When polar orthorhombic (Pca21) HfO2 with Ca on 3.12% of the cation sites, compensating vacancies on 1.56% of the O sites and uncompensated vacancies on 1.56% of the O sites (stress-free, one quasi-random Hf31CaO62 cell, uniform polarization reversal through the tetragonal structure) is calculated with HSE06 on r2SCAN+rVV10 geometries (remark: not checked against measurements), the switching barrier is 67.3 meV per formula unit. We ran r2SCAN+rVV10 on Hf(NEtMe)4 adsorbed on bare Mo(110) (coverage 0.65 per nm², intact) and found that its net Bader charge on the adsorbate is -0.41 e and its work function change on adsorption is -1.55 eV. When the reaction Ru(acac)2(CO)2* + H* → Ru(acac)(CO)2* + Hacac* on Ru(0001) precovered with 5.0 H per nm² (1.59 nm² cell, Hacac: acetylacetone (enol), acac: acetylacetonate) is calculated with r2SCAN+rVV10//rev-vdW-DF2 (remark: the same calculation in rev-vdW-DF2 missed its lab check on clean surfaces' barriers; the search may have missed a lower arrangement of the layer; only an estimate, as no saddle converged), the activation barrier from the separately adsorbed reactants is 1.57 eV. When Zn_Hf at the (0001) I2 stacking fault in hexagonal hafnium metal (space group P63/mmc, hexagonal) is calculated with RPBE on r2SCAN geometries (remark: not checked against measurements), the segregation energy (on the site nearest the fault plane, negative if bound) is -0.182 eV. When a layer of adsorbed C2H4 on the Si-terminated IrSi(011) slab (axes labelled so that b < a < c) (A = 1.57 nm²) is calculated with optB88-vdW//rev-vdW-DF2 (remark: not checked against measurements; a forced packing, past saturation), the mean adsorption energy per adsorbate (negative if bound) (6.4 per nm²) is -0.76 eV and the mean adsorption energy per adsorbate (negative if bound) (7.6 per nm²) is -0.11 eV. We ran r²SCAN on polar o-HfO2 with 6.25% of the cations replaced by Si ((001) thin film, in-plane biaxial strain -2%, one Hf30Si2O64 quasirandom supercell, homogeneous ferroelectric switching along the polar/spacer layer-exchange path) (remark: the same calculation in r2SCAN+rVV10 missed its lab check; real films switch at far lower fields) and found that its intrinsic coercive field from the path's steepest slope (forward) is 13.3 MV/cm and its intrinsic coercive field from the path's steepest slope (backward) is 13.2 MV/cm. We ran PBE0-D3(BJ) on r2SCAN+rVV10 geometries on one Kr atom in hydrogenated amorphous silicon carbonitride (SiCN:H) with 39% H (modelled as Si36N22C28H54) (at one cell's lowest site, centred 2.71 Å from the nearest atom of the undisturbed glass, closest contact Kr to H 2.75 Å) (remark: not checked against measurements; the glass is a bond-switching model) and found that its solution energy (from the free gas, negative if bound) is -0.26 eV. We ran HSE06-D3(BJ)//r2SCAN+rVV10 on the reaction Al* + 3 F* + 2 SiH4(g) → Al vacancy + AlH2F(g) + 2 SiH3F(g) at a top Al atom (originally bonded to 5 F) on α-AlF3(11-20) slab (cell area 1.39 nm²) (remark: r2SCAN+rVV10 missed its lab check on which materials etch) and found that its overall reaction energy per atom removed is 5.02 eV. We ran ωB97X-D3(BJ) on the gas-phase reaction Ru(C2H5)Cp(CO)2 + cyclo[NHSiH2NHSiH2] → Ru(NHSiH2NHSiH2CH2CH3)Cp(CO)2 (second reactant: a molecular model of a silazane ring of two Si; surface modeled: silicon nitride) and found that its Hirshfeld charge on the Ru in the product is 0.39 e and its Hirshfeld charge on the Si at the reaction site in the product is 0.35 e. We ran PBEsol on rescaled r2SCAN geometries on the H interstitial in cubic vanadium(IV) carbide (space group Fm-3m, cubic) (P_H2 = 1 bar, solid solution only, compounds not considered) (remark: not checked against measurements; run without spin, though r2SCAN would give the crystal moments) and found that its log10 of the solubility in H atoms per host atom (100 °C) is -24.8, its log10 of the solubility in H atoms per host atom (400 °C) is -15.1 and its log10 of the solubility in H atoms per host atom (800 °C) is -10.6. When the gas-phase reaction GeBr4 + H2O → GeBr3(OH) + HBr is calculated with PBE0-D3(BJ) (remark: not checked against measurements), the reaction enthalpy at 298 K is 42.4 kJ/mol and the reaction entropy at 298 K and 1 bar is 24 J/(mol K). We ran r2SCAN+rVV10 on one N2 molecule in SiO2 (amorphous, densified) (at one cell's limiting aperture, a ring window of 8 Si and 8 O atoms, centered 1.66 Å from the closest atom of the undeformed glass, nearest contact N–O 2.49 Å) (remark: the glass is a bond-switching model) and found that its length of the hop over the barrier is 6.0 Å, its largest net move of an atom of the glass in the hop over the barrier is 0.5 Å, its barrier of that single hop from its shallower side (at coarser settings) is 0.53 eV and its barrier of that single hop from its deeper side (at coarser settings) is 1.91 eV. When the gas-phase dissociative ionization e⁻ + MeC≡CMe → CH3CC⁺ (rearranged) + CH3 + 2 e⁻ (parent molecule: 2-butyne) is calculated with r2SCAN-D4//ωB97X-D3(BJ), the thermochemical threshold energy at 0 K is 13.89 eV. When orthorhombic Ca1 In2 Pt1 (space group Cmcm, orthorhombic) (structure optimized with r2SCAN, axes chosen so that b > c > a) is calculated with LAK, the mean Fermi velocity is 7.79 ×10⁵ m/s. When the band of the skeletal bend at C bonded to As and three C (mixed with the bend of AsH bonded to Al and C; bend of AsH bonded to three Al; the 2nd highest in wavenumber of 3 such; one mode per cell) at the reacting site after the step AsH2C(CH3)3(g) → AsHC(CH3)3* + H* (at two bonded surface atoms (bare Al and bare As)) on clean AlAs(110) (simulation cell of 1.4 nm²) is calculated with r2SCAN+rVV10 (remark: the product may have lower forms), the harmonic wavenumber is 524 cm-1 and the harmonic wavenumber with D in place of H is 451 cm-1. We ran LDA on w-Al0.67Sc0.33N with Be at 6.25% of the metal sites and charge-balancing vacancies at 2.08% of the N sites (zero pressure, one Al29Sc16Be3N47 SQS, single-domain state) (remark: not checked against measurements) and found that its piezoelectric constant e33 is 2.91 C/m², its piezoelectric constant e31 is -0.75 C/m², its piezoelectric constant e15 is -0.27 C/m² and its piezoelectric constant e31,f of a clamped film is -2.85 C/m². We ran ωB97M-V//r2SCAN+rVV10 on the reaction Sc* + 3 F* + HCl(g) → Sc vacancy + ScF2Cl(g) + HF(g) at a top Sc atom (originally bonded to 5 F) on ScF3(100) at its fivefold site (1.62 nm² cell) (remark: r2SCAN+rVV10 missed its lab check on which materials etch; the vacancy's form may be peculiar to r2SCAN+rVV10) and found that its overall reaction energy per atom removed is 5.56 eV. When tetragonal Bi2 Pd2 Sr1 (space group P4/nmm, tetragonal) (geometry optimized at the r²SCAN level) is calculated with r2SCAN + SOC + Boltzmann transport with a constant mean free path (remark: the same calculation in r2SCAN missed its lab check; without dispersion, so weakly bound layers or chains may lie too far apart; a component's sign depends on the scattering that is assumed; so anisotropic that a polycrystal's value can lie far from the mean), the ordinary weak-field Hall coefficient at 295 K (negative if electron-like) (field along a) is 0.743 ×10⁻¹⁰ m³/C, the ordinary weak-field Hall coefficient at 295 K (negative if electron-like) (field along c) is -0.147 ×10⁻¹⁰ m³/C and the ordinary weak-field Hall coefficient at 295 K (negative if electron-like) (averaged over directions) is 0.446 ×10⁻¹⁰ m³/C. We ran DD-PBE0 on N occupying the oxygen site in amorphous 2:1:1 In-Ga-Zn oxide (site: O, original bonds: O–Ga 1.83 Å, O–Ga 1.84 Å, O–Zn 2.03 Å) (remark: a learned potential made the glass; not checked against measurements, and a related check on crystals missed; one site in one model) and found that its transition level below conduction band (+1/-1) is 1.15 eV and its transition level above valence band (+1/-1) is 2.18 eV. When a Cr substitutional on Sb in rhombohedral diantimony tritelluride (space group R-3m, rhombohedral) is calculated with HSE06 (remark: this method missed its lab check), the highest stable charge is 0.00 e and the lowest stable charge is -1 e. We ran RPBE on r2SCAN geometries on chromium on a copper site at a coherent twin boundary (CTB) on (111) in cubic copper (space group Fm-3m, cubic) (remark: not checked against measurements) and found that its segregation energy (on the site nearest the fault plane, negative if bound) is 0.003 eV and its segregation energy (on the lowest site near the fault, negative if bound) is -0.002 eV. We ran harmonic transition-state theory on optB88-vdW//rev-vdW-DF2 on the elementary step CNH* + * → NH* + C* on Ir(111) (remark: the same calculation in rev-vdW-DF2 missed its lab check on barriers) and found that its log10 of the forward rate constant in s⁻¹ (200 °C) is -9.5, its log10 of the forward rate constant in s⁻¹ (300 °C) is -6.0, its log10 of the forward rate constant in s⁻¹ (400 °C) is -3.4 and its log10 of the backward rate constant in s⁻¹ (300 °C, per site at unit coverages) is -5.0. When the gas-phase dissociative ionization e⁻ + ZnH(OiPr) → ZnH + OiPr⁺ (rearranged) + 2 e⁻ is calculated with B2GP-PLYP-D3(BJ)//ωB97X-D3(BJ) (remark: not checked against measurements), the thermochemical threshold energy at 0 K is 9.45 eV. When a surface Co atom (bonded to 9 Co, and to C of the adsorbate; level with the adsorbate-free surface's top heavy atom; one of 2 alike) beside reacted EtI (split into C2H5 (on Co) and I (on Co)) on adsorbate-free Co(0001) (surface coverage 1.19 nm⁻²) is calculated with r2SCAN ΔSCF on r2SCAN+rVV10 geometries (remark: its lab check passed, but had no case like this; its calibration, in a metal, may not carry over; other products may be lower; about the mean of a spin-split line), the core-level Co 2p3/2 binding energy (from the Fermi level, calibrated to one measured line) is 778.37 eV. We ran ωB97M-V without VV10//ωB97X-D3(BJ) on gaseous MoO2Cl2(SMe2) (name: dichloro(dimethyl sulfide)dioxomolybdenum) (remark: not checked against measurements) and found that its mean static electronic polarizability is 18.4 Å³. When gaseous Ag(C2H4) (name: (ethylene)silver) is calculated with ωB97M-V//ωB97X-D3(BJ), the change in the cation's energy on relaxing from the neutral's geometry is -0.35 eV and the change in the anion's energy on relaxing from the neutral's geometry (the anion is in loosely held pieces) is -0.51 eV. We ran ωB97M-V//ωB97X-D3(BJ) on the gas-phase dissociative electron attachment e⁻ + Ta(NtBu)H → TaH + NtBu⁻ (remark: not checked against measurements; a ground state's spin is unsure; spin-contaminated; lacks the spin-orbit correction) and found that its thermochemical threshold energy at 0 K is 5.69 eV. When the 90-degree Shockley partial in cubic boron monoarsenide (space group F-43m, cubic) (Burgers vector 1/6⟨112⟩, line along ⟨110⟩, glide plane (111), core structure: glide set, with the single-period reconstruction, dipole array with cores 16 Å apart) is calculated with dielectric-dependent r2SCAN hybrid on r2SCAN geometries (remark: the same calculation in HSE06 missed its lab check; the cell has little or no gap, so it may not be converged; an electronic state is unsure; bands overlap or are partly filled), the highest filled level above the bulk valence band (over both cores, with a bulk gap of 1.9 eV) is 0.02 eV and the lowest empty level above the bulk valence band (over both cores, with a bulk gap of 1.9 eV) is 0.22 eV. We ran RPBE + transition-state theory with a kT/h prefactor on an interfacial Si dangling bond with two Si and one Ge neighbours at SiO2 on Si0.5Ge0.5(001) coherently strained to Si (0.8 Å into the Si0.5Ge0.5 from interface 2, total charge 0, reaction: Si• + H2O → Si-OH + H) (remark: one path at one site in one model; the released atom ends up bonded, not free; not checked against measurements) and found that its log10 of the zero-point-corrected forward rate per second (at 125 °C) is 2.6, its log10 of the zero-point-corrected forward rate per second (at 400 °C) is 7.1, its log10 of the zero-point-corrected reverse rate per second (at 125 °C) is -5.9 and its log10 of the zero-point-corrected reverse rate per second (at 400 °C) is 2.0. We ran PBE0-D3(BJ)/SMD//B3LYP-D4 on the cleavage of the Ge–Si bond by aqueous F⁻ in the GeH(OH)2-SiH3 cluster model of SiGe (microsolvated by 3 extra waters, 1 mol/L etchant, associative route) (remark: this method missed its lab check) and found that its Gibbs energy of the reactant complex relative to the separated reactants (25 °C) is 19.1 kJ/mol, its Gibbs energy of the first transition state relative to the separated reactants (Ge-F forms, 25 °C) is 44.3 kJ/mol, its Gibbs energy of the first intermediate relative to the separated reactants (adduct, 25 °C) is 35.4 kJ/mol, its Gibbs energy of the second transition state relative to the separated reactants (Ge-Si breaks, 25 °C) is 128.9 kJ/mol, its Gibbs energy of the second intermediate relative to the separated reactants (with the bond broken and a new group on the center, 25 °C) is 119.7 kJ/mol and its Gibbs energy of the third transition state relative to the separated reactants (H transfer, 25 °C) is 123.7 kJ/mol. We ran r2SCAN + one-dimensional multiphonon theory with HSE06 coupling on a C substitutional on N in wurtzite aluminium nitride (total spin moment of 1 μB in the 0 charge state and 0 μB in the -1 charge state) (remark: this level is far from its measurements; from an extrapolated curve; other routes probably dominate; near or past the s-wave limit, so it only shows fast capture; such values missed their lab check badly, and real capture can be far faster) and found that its direct multiphonon capture cross-section at 300 K (hole capture at charge -1) is 3.1e-14 cm². When a vacancy of O next to a vacancy of O in wurtzite ZnO (space group P63mc) (charge +1, spin 1/2, about C1 symmetry, nucleus: Zn with 3 O at 1.94 to 1.95 Å, with the most spin) is calculated with HSE06 (remark: this charge is never the stable one), the quadrupole coupling eQVzz/h of ⁶⁷Zn is 38.5 MHz, the field-gradient asymmetry η is 0.09, the net spin on the atom (in its Voronoi cell) is 0.189 electrons, the net s spin on the atom (in its PAW sphere) is 0.024 electrons, the net p spin on the atom (in its PAW sphere) is 0.031 electrons and the net d spin on the atom (in its PAW sphere) is 0.005 electrons.